Computed values

According to MACE-MPA-0+D3(BJ) (machine-learned potential), Zn2Sn2AsP3 (C2) has a bulk modulus of 77 GPa.
At the MACE-MPA-0 (machine-learned potential) level, Sn2SiGeO8 (Immm) shows a bulk modulus of 198 GPa.